| compound | space group | functional | remark | result |
|---|---|---|---|---|
| TbMo2SbO9 | C2/c | r2SCAN shifted to the HSE06 gap | 4f levels left out | onset of direct absorption at 1 per μm 4.35 eV; calculated onset above band gap 0.12 eV; onset of direct absorption at 10 per μm 4.57 eV; direct absorption at 589 nm 0.00 per μm; efficiency of an ideal solar cell 0.5 μm thick by direct absorption 0.0 % |
| RbTlS<sub>5</sub> | Cm | r2SCAN+rVV10 | - | formation energy -0.45 eV/atom |
| Cs<sub>2</sub>SnBr<sub>2</sub>F<sub>4</sub> | I4/mmm | r2SCAN+rVV10 | - | field gradient Vzz (Cs) 7.13 ×10²¹ V/m²; field gradient's asymmetry (Cs) 0.00; quadrupole coupling size (Cs) 0.591 MHz; highest NQR line (Cs) 0.127 MHz; field gradient Vzz (Sn) 2.32 ×10²¹ V/m²; field gradient's asymmetry (Sn) 0.00 |
| C14H4Br10 | P-1 | r2SCAN+rVV10 | - | mean Bader basin volume (C) 9.4 Å³; mean Bader basin volume (H) 5.6 Å³; mean Bader basin volume (Br) 32.2 Å³ |
| MgFe<sub>11</sub>O<sub>18</sub> | P1 | HSE06 hybrid DFT | - | sizes of the largest moments within atomic spheres (Fe) 3.95 μB; sizes of the largest moments within atomic spheres (O) 0.14 μB |
| MnRhIr<sub>2</sub> | P4/mmm | r2SCAN meta-GGA | - | formation energy -0.23 eV/atom |
| C15H11ClLiN3O4 | P-1 | r2SCAN+rVV10 | - | mean Bader basin volume (Li) 3.2 Å³; mean Bader basin volume (C) 10.2 Å³; mean Bader basin volume (O) 17.0 Å³; mean Bader basin volume (N) 14.7 Å³; mean Bader basin volume (H) 6.3 Å³; mean Bader basin volume (Cl) 5.3 Å³ |
| Sc<sub>4</sub>Co<sub>3</sub>Al<sub>16</sub> | P4/mmm | r2SCAN meta-GGA | - | colour CIELAB (L*) 79; colour CIELAB (a*) -1; colour CIELAB (b*) 3; colour CIELAB (C*) 3 |
| Ca<sub>6</sub>Ir<sub>2</sub>Ag | Immm | r2SCAN meta-GGA | - | colour CIELAB (L*) 77; colour CIELAB (a*) 4; colour CIELAB (b*) 3; colour CIELAB (C*) 5 |
| Ca<sub>2</sub>Zn<sub>3</sub>Ga<sub>4</sub>Sn | P-4m2 | r2SCAN meta-GGA | - | reflectance (450 nm) 63 %; reflectance (550 nm) 58 %; reflectance (633 nm) 56 %; reflectance (650 nm) 56 % |
| MgIr<sub>4</sub>B<sub>4</sub> | P4<sub>2</sub>/n | r2SCAN meta-GGA | - | states at the Fermi level per eV per atom of its element (Ir 5d) 0.74; states at the Fermi level per eV per atom of its element (B 2p) 0.17 |
| CsK<sub>2</sub>LaV<sub>2</sub>O<sub>8</sub> | P2<sub>1</sub>/m | r2SCAN meta-GGA | - | formation energy -2.80 eV/atom |
| LiLa<sub>4</sub>Cd<sub>3</sub> | I4/mmm | r2SCAN meta-GGA | - | interband ε2 (3 eV) 7.3; interband ε2 (5 eV) 5.1 |
| HfAu<sub>5</sub> | Cmmm | r2SCAN meta-GGA | - | colour CIELAB (L*) 74; colour CIELAB (a*) 5; colour CIELAB (b*) 5; colour CIELAB (C*) 7 |
| YScZn<sub>4</sub> | P6/mmm | r2SCAN meta-GGA | - | interband ε2 (3 eV) 6.6; interband ε2 (5 eV) 9.9 |
| AcAgCr<sub>2</sub>O<sub>8</sub> | P-3m1 | r2SCAN meta-GGA | - | distance to the next valence band 0.00 eV |
| VRhPdAu | P4mm | r2SCAN meta-GGA | - | states at the Fermi level 0.67 per eV per atom |
| BaMg<sub>2</sub>PtAl | P4/mmm | r2SCAN meta-GGA | - | mean Bader charge (Ba) 0.93 e; mean Bader charge (Mg) 1.31 e; mean Bader charge (Pt) -4.67 e; mean Bader charge (Al) 1.12 e |
| MgNi<sub>2</sub>H<sub>3</sub> | Cmce | r2SCAN meta-GGA | - | electrons per atom (filled shells, Ni 3d) 9.0; band centre from the Fermi level (filled shells, Ni 3d) -1.85 eV; electrons per atom (filled shells, H 1s) 1.3; band centre from the Fermi level (filled shells, H 1s) -7.16 eV |
| Ca<sub>2</sub>CuF<sub>6</sub> | Cmce | r2SCAN meta-GGA | - | effective density of valence states at 300 K 1.2e+21 per cm³; distance to the next valence band of its spin 0.00 eV; distance to the valence top of the other spin 0.24 eV |
| Ba<sub>5</sub>Pu<sub>2</sub>O<sub>12</sub> | P-1 | r2SCAN meta-GGA | - | electron density of states mass 21 m_e; effective density of conduction states at 300 K 2.4e+21 per cm³; distance to the next conduction band of its spin 0.00 eV; hole mass 5.7 m_e; hole density of states mass 11 m_e; effective density of valence states at 300 K 9.1e+20 per cm³ |
| Na(O<sub>2</sub>)F<sub>2</sub> | P-1 | r2SCAN+rVV10 | - | formation energy -1.22 eV/atom |
| CsBi<sub>2</sub>Cl<sub>7</sub> | Cmmm | r2SCAN+rVV10 | - | volume 32.1 Å³/atom |
| Co<sub>2</sub>Ni<sub>4</sub>Cu | R-3m | r2SCAN with spin–orbit coupling | - | orbital moments (spins along c, Co) 0.073 μB; orbital moments (spins along a, Co) 0.071 μB |